Calculated properties

* reduced-density amorphous InGaZnO4 (ρ = 5.53 g cm⁻³), O atom (bonded to 1 Ga and 2 Zn at 1.80 to 1.94 Å), quenched structure 6, no defects: r2SCAN (remark: such values missed their lab check; a learned potential made the glass) nuclear quadrupole coupling constant C_Q of ¹⁷O 5.39 MHz, quadrupole asymmetry parameter η 0.70